When IrCoRu₆ (space group Pm3̄) is calculated with DFT (PBEsol), the formation energy from the elements is 0.39 eV/atom. When ordered Cs₀.₇₅Na₀.₂₅Te (space group Immm) is calculated with SCAN+rVV10 (remark: doubtful: it includes the strain energy of another functional's geometry), the formation energy from the elements is -0.93 eV/atom. We ran mBEEF on CsMgP (space group P4/nmm) and found that its formation energy from the elements is -0.75 eV/atom. We ran DFT (PBEsol) on Mn7Fe (space group I4/mmm) and found that its formation energy from the elements is -0.01 eV/atom.